DFT results

At the HSE06 level, P_Te in ordered PbSe0.75Te0.25 (space group P4/mmm) (1 out of 4) shows a calculated widest gap near the Fermi level of 0.372 eV and a calculated gap between filled and empty levels of 0.000 eV. According to HSEsol, the (010) surface of Pd2Se3 (space group Pbcn) (13.0 Å thick film) has a calculated band gap of 0.00 eV.